DFT results

ordered Hf₀.₅Zr₀.₅O₂ (Pc, #7), interstitial H atom adjacent to a La atom occupying a Zr lattice site, polar orthorhombic phase, Hf and Zr in alternate (001) planes, charge -1, spin 1/2, about C1 symmetry, nucleus: Zr with 7 O at 2.12 to 2.38 Å and 1 H at 2.43 Å, with the most spin / r2SCAN on HSE06 geometries (remark: not checked against measurements; this charge is never the stable one) / quadrupole interaction constant eQV_zz/h for zirconium-91: -16.7 MHz
polar orthorhombic (Pca21) Hf0.5Zr0.5O2 with Y on 3.12% of the cation sites and H on 1.56% of the anion sites, stress-free, one quasi-random Zr16Hf15YO63H cell, lowest unconstrained path found for polarization reversal in 32 formula units / HSE06 on r2SCAN+rVV10 geometries / calculated E_g (at the transition state): 5.8 eV
rock-salt TaC (Fm3̄m, #225), Pt atom occupying a Ta lattice site / RPBE (remark: not checked against measurements) / diagonal component of the isotropic elastic dipole tensor, P_11 = P_22 = P_33 (positive for lattice expansion): 2.6 eV
m-HfO₂, interstitial Li atom adjacent to a Ca atom occupying a Hf lattice site, charge -1, atom: O with 2 Hf at 1.99 to 2.07 Å, 1 Li at 2.04 Å and 1 Ca at 2.26 Å, 2.0 Å from the defect / r2SCAN ΔSCF (remark: such values missed their lab check) / O 1s BE shift referenced to the same crystallographic site in the pristine host: -0.64 eV / O 1s core-level binding energy shift relative to the average over O sites in the perfect crystal: -0.88 eV / initial-state contribution to the O 1s core-level shift relative to the same site in the perfect crystal: -0.70 eV / final-state contribution to the O 1s core-level shift relative to the same site in the perfect crystal: 0.06 eV
amorphous In-Ga-Zn oxide (In:Ga:Zn = 4:2:3), O atom (bonded to 1 In, 1 Ga and 2 Zn; 3.71 Å from the defect) at interstitial H (charge +1; as a hydroxyl; nearest metals In at 2.6 Å, In at 2.7 Å, In at 2.8 Å, In at 2.9 Å and Ga at 3.1 Å) / HSE06 on r2SCAN geometries (remark: such values missed their lab check; a learned potential made the glass) / ¹⁷O C_Q: -2.48 MHz
amorphous mixed oxide of indium, gallium and zinc in the atomic proportions 1:4:1, O atom (neighbours Ga at 1.99 Å (which has 4 O), Zn at 2.09 Å (4 O), In at 2.17 Å (5 O), Ga at 2.24 Å (6 O), In at 2.58 Å (5 O); 2.97 Å from the defect) at an O vacancy holding one H (charge 0; as H on metal; the missing O was bonded to 1 In, 1 Ga and 1 Zn; nearest metals In at 1.9 Å, Ga at 1.9 Å, Zn at 2.3 Å, Ga at 3.5 Å and Ga at 3.7 Å) / LAK on r2SCAN geometries (remark: not checked against measurements; a learned potential made the glass; it may ionize in a larger cell; this form is never the stable one in HSE06) / contact hyperfine parameter for O-17: -138 MHz / principal ¹⁷O hyperfine coupling constant of smallest magnitude: -127 MHz / principal ¹⁷O hyperfine coupling constant of intermediate magnitude: -128 MHz / principal value of A(¹⁷O) with the largest magnitude: -159 MHz
cubic HfN (Fm3̄m, #225), freestanding NW (wire axis ∥ [100], D = 1.02 nm), wire stoichiometry Hf₁₆N₁₆, 32 atoms in the 1D unit cell, temperature 300 K, axial current flow / r2SCAN meta-GGA (remark: not checked against measurements) / ballistic electrical conductance for a chemical potential shift of -0.2 eV: 9.03 G₀ / ballistic electrical conductance for a chemical potential shift of -0.1 eV: 8.96 G₀ / ballistic electrical conductance for a chemical potential shift of +0.1 eV: 10.3 G₀ / ballistic electrical conductance for a chemical potential shift of +0.2 eV: 11.8 G₀
orthorhombic TiSi₂ (Fddd, #70), suspended (001)-oriented film, 2.98 nm in thickness,, shortest axis a, longest axis c, 14 layers of atoms topped by an ordered layer of adsorbed H with areal density 5.1 nm⁻², T = 300 K, J ∥ [11̄0], weighted by projections on atomic spheres / r2SCAN meta-GGA / ballistic conductance projected onto layer 12 from the top (Ti + Si), normalized to the total: 6.4 % / ballistic conductance projected onto layer 13 from the top (Ti + Si), normalized to the total: 6.1 % / ballistic conductance projected onto layer 14 from the top (Ti + Si), normalized to the total: 10.4 %
single-silanol-terminated (101) surface of α-cristobalite SiO₂ with a hydroxyl density of 4.9 nm⁻², etch step (*O)SnF3 + H2O(g) → *OH + SnF3(OH)(g) (H2O breaking the last Sn-O back bond; once the site has reacted with 2 HF; Sn in place of the reacting Si atom; the site also has a dative bond to *OH), supercell cross-section 1.63 nm² / HSE06-D3(BJ)//r2SCAN+rVV10 / calculated initial thin-slab band gap including surface states: 6.84 eV / vacuum-aligned HOMO level of the starting slab: -9.62 eV / vacuum-referenced lowest unoccupied eigenvalue of the slab prior to the step: -2.78 eV
sapphire (Al₂O₃), interstitial W atom, total magnetic moment 2 μB for q = +2 and 1 μB for q = +1 / DD-r2SCAN / ΔQ (+2/+1): 1.04 amu^½ Å / largest atomic displacement between the +2 and +1 charge states: 0.07 Å
Ge-doped ZnO (P63mc, 2.78% of Zn sites substituted, 1.2×10²¹ cm⁻³), ordered doping, neutral 3m-symmetry centers, lattice parameters constrained to undoped r2SCAN values, excluding spin-orbit coupling / LAK on r2SCAN geometries (remark: not checked against measurements; another form is close in energy, and other methods may prefer it) / dopant-induced VB edge shift (host-core reference): -0.018 eV / spectral weight retained by the valence band edge: 86 % / VBM weight on Ge: 0.0 % / ΔE_CBM (doped minus undoped, host cores aligned): -0.196 eV / unfolded weight at the conduction band edge E_c: 95 % / Ge-projected weight of the conduction-band edge: 3.9 %
bare Si(100)-p(2×2) with asymmetric dimers, reaction AlCl3 → AlCl2* + Cl* (dissociative adsorption), slab area 1.18 nm² per cell / transition-state theory on r2SCAN+rVV10 (remark: this method missed its lab check on barriers; a lower path may exist; the saddle may be that of another motion) / log10 of the rate constant (s⁻¹) for reaction from the adsorbed state at 100 °C: 6.4 / log10 of the rate constant (s⁻¹) for reaction from the adsorbed state at 200 °C: 7.7 / log10 of the rate constant (s⁻¹) for reaction from the adsorbed state at 300 °C: 8.6 / log10 of the rate constant (s⁻¹) for reaction from the adsorbed state at 400 °C: 9.2
amorphous In-Ga-Zn oxide (In:Ga:Zn = 2:3:1), O atom (neighbours Ga at 1.82 Å (which has 4 O), In at 2.05 Å (5 O), In at 2.15 Å (6 O); 1.91 Å from the defect) at an O vacancy (charge +2; the missing O was bonded to 2 In, 1 Ga and 1 Zn; nearest metals In at 2.3 Å, In at 2.6 Å, Zn at 2.7 Å, Ga at 2.7 Å and In at 3.4 Å), 1 eV broadening, energy scale calibrated to ZnO's measured peak / LAK with a full core hole on r2SCAN geometries (remark: such values missed their lab check; a learned potential made the glass) / photon energy at which the O K-edge absorption cross section first reaches 0.25 Mb: 531.86 eV / normalized first moment of the O K-edge XAS spectrum over 528–548 eV: 538.54 eV / O K-edge XANES peak energy (peak 1 of 4): 533.5 eV / E_peak (O K-edge XAS, 2nd of 4 peaks): 535.0 eV / photon energy at the 3rd of 4 O K-edge absorption maxima: 538.8 eV / O K-edge XANES peak energy (peak 4 of 4): 544.5 eV
wurtzite GaN (P6₃mc, #186), P atom occupying a N lattice site adjacent to a Fe atom occupying a Ga lattice site, charge +1, spin 2, about C3v symmetry, nucleus: N with 1 Fe at 1.91 Å and 3 Ga at 1.96 to 1.98 Å, 1.91 Å from the atom with the most spin, mean of 3 alike / HSE06 hybrid DFT (remark: may be spin-contaminated) / local p-channel spin population (PAW-sphere projection): 0.074 electrons
gallium zinc oxide (amorphous, 5 Ga per 1 Zn), Ga atom (bonded to 5 O; to 4 O without the defect; 3.43 Å from the defect) at interstitial H (charge -1; as a hydroxyl; nearest metals Ga at 2.4 Å, Ga at 2.5 Å, Ga at 2.8 Å, Ga at 3.0 Å and Ga at 3.2 Å) / LAK on r2SCAN geometries (remark: such values missed their lab check; a learned potential made the glass; metals trap two of the electrons; includes a lasting rearrangement of the glass) / ⁷¹Ga quadrupole coupling C_Q (eQV_zz/h): 25.8 MHz
amorphous mixed oxide of indium, gallium and zinc in the atomic proportions 2:1:3, O atom (bonded to 3 In and 1 Zn; 3.76 Å from the defect) (the lower in coupling of 2 such) at interstitial H (charge -1; as a hydroxyl; nearest metals Zn at 2.3 Å, Zn at 2.4 Å, Ga at 2.7 Å, Zn at 2.9 Å and Ga at 3.0 Å) / HSE06 on r2SCAN geometries (remark: such values missed their lab check; a learned potential made the glass; it may ionize in a larger cell; metals trap two of the electrons, and in HSE06 such forms are almost never as stable as charge +1) / ¹⁷O C_Q: 2.47 MHz